First-principles data

[optB88-vdW//rev-vdW-DF2] CH2C(O)CHC(C)O(ads) → CH2C(O)CHCC(ads) + O(ads) on the Ru(10-11) surface (remark: the same calculation in rev-vdW-DF2 missed its lab check): activation energy (Ea) relative to the adsorbed reactant state = 0.93 eV
[RPBE//rev-vdW-DF2] reaction Mo((CH3)3CN)2(N(CH3)2)2* → Mo((CH3)3CN)2(CH3NCH2)(N(CH3)2)* + H* on Mo(110) precovered with 3.4 C2H5 per nm², 1.75 nm² surface supercell (remark: the layer rearranges into a higher form than its reference, and a lower one may exist; the reactant is unbound in this method, so this means little): activation energy (Ea) relative to the adsorbed reactant state = 0.59 eV
[rev-vdW-DF2] the reaction SiBrCl2* → SiBrCl* + Cl* on Si/Ti-terminated C54-TiSi2(131) (axes a < b < c) (remark: this method missed its lab check): activation energy (Ea) relative to the adsorbed reactant state = 0.17 eV
[RPBE//rev-vdW-DF2] SiClF2(ads) → SiClF(ads) + F(ads) on hexagonal MoSi2(10-11) (Si termination): activation energy (Ea) relative to the adsorbed reactant state = 0.06 eV
[RPBE//rev-vdW-DF2] dissociation of SiOC(CH3)(CHC(CH3)(O))* into acac* and Si* on Rh(111), acac: acetylacetonate: activation energy (Ea) relative to the adsorbed reactant state = 0.80 eV
[r²SCAN+rVV10//rev-vdW-DF2] reaction Ir(EtCp)(cod)* → Ir(cyclo[CCH2CH2CHCHCH2CH2CH])(EtCp)* + H* on Ir(111) precovered with 1.2 (EtCp) per nm², 1.61 nm² cell, cod: 1,5-cyclooctadiene (remark: the same calculation in rev-vdW-DF2 missed its lab check on clean surfaces' barriers): activation energy (Ea) relative to the adsorbed reactant state = 0.62 eV
[r²SCAN+rVV10//rev-vdW-DF2] reaction TaCp(NH)(CO)* → TaCp(CO)* + NH* on N-terminated ε-TaN(10-11) (remark: the same calculation in rev-vdW-DF2 missed its lab check; the saddle has no imaginary mode on a rigid slab; the barrier may be too low, as DFT didn't follow the whole path): activation energy (Ea) relative to the adsorbed reactant state = 0.45 eV
[optB88-vdW//rev-vdW-DF2] reaction Ir(acac)3* → Ir(CH3C(O)CHC(CH2)O)(acac)2* + H* on Al/Ir-terminated IrAl(110), acac: acetylacetonate (remark: the same calculation in rev-vdW-DF2 missed its lab check): activation energy (Ea) relative to the adsorbed reactant state = 0.68 eV, transition-state energy referenced to the vapor-phase reactant = -0.78 eV
[rev-vdW-DF2] reaction Rh(acac)* → Rh(CH3C(O)CHC(CH2)O)* + H* on Si-terminated MnP-type RhSi(011) (axes b < a < c), acac: acetylacetonate (remark: this method missed its lab check; the barrier may be too low, as DFT didn't follow the whole path; the top lies below the separated reactants or products): activation energy (Ea) relative to the adsorbed reactant state = 0.48 eV
[rev-vdW-DF2] CH2C(O)CHC(O)CHO(ads) → CH2C(O)CHC(O)CO(ads) + H(ads) on the Cu(111) surface (remark: this method missed its lab check): activation energy (Ea) relative to the adsorbed reactant state = 0.93 eV
[rev-vdW-DF2] reaction cyclo[C(CH2CH3)(SiCl3)CHCHCHCH]* → (EtCp)* + SiCl3* on Ni/Si-terminated NiSi(010) (axes b < a < c) (remark: this method missed its lab check; the barrier may be too low, as DFT didn't follow the whole path): activation energy (Ea) relative to the adsorbed reactant state = 1.87 eV, transition-state energy referenced to the vapor-phase reactant = -0.26 eV
[r²SCAN+rVV10//rev-vdW-DF2] the reaction Ti(N(CH3)2)2Cl2* → Ti(N(CH3)2)2Cl* + Cl* on N/Ti-terminated TiN(100) (remark: the same calculation in rev-vdW-DF2 missed its lab check): activation energy (Ea) relative to the adsorbed reactant state = 1.18 eV, transition-state energy referenced to the vapor-phase reactant = -2.75 eV
[r²SCAN+rVV10//rev-vdW-DF2] reaction Al(CH3)(Cp)* → Al(CH3)* + (Cp)* on Al-terminated θ-CuAl2(001) (remark: the same calculation in rev-vdW-DF2 missed its lab check; a bond is so stretched that an adsorbate may be little more than its pieces): activation energy (Ea) relative to the adsorbed reactant state = 0.01 eV
[rev-vdW-DF2] reaction SiHN(C(CH3)(NCH3))(CH3)* → SiN(C(CH3)(NCH3))(CH3)* + H* on Sc/Si-terminated ScSi(010) (axes c < a < b) (remark: this method missed its lab check; the program warned about an electronic state): activation energy (Ea) relative to the adsorbed reactant state = 0.44 eV